Computed values

When the reaction OH* + toluidine → C7H8N* + H2O (toluidine = p-toluidine) on a-HfO2 (6.7 OH/nm²) (1.19 nm² supercell, gas pressure 10 Pa) is calculated with transition-state theory on ωB97M-V//r2SCAN+rVV10 (remark: r2SCAN+rVV10 missed its lab check on sticking probabilities; one patch of a glass that a learned potential made), the log10 of the probability of reaction per gas-surface collision at 250 °C is -5.8.
When the reaction Ru(tmm)(CO)3 → Ru(tmm)(CO)2* + CO* (Ru(tmm)(CO)3 = tricarbonyl(trimethylenemethane)ruthenium) at a full inhibitor layer of pinacolborane (bound by HBpin → HBpin*; 2.2 per nm²) on clean TiN(100) (in-plane cell area 1.78 nm²) is calculated with r2SCAN+rVV10 (remark: not checked against measurements; from a constrained structure, not a true saddle), the energy of the transition state with respect to the separated reactants is 0.86 eV, the ΔE‡ (from the adsorbed state) is 1.27 eV and the ΔETS, inhibited minus uninhibited surface, each at its best site is 1.63 eV.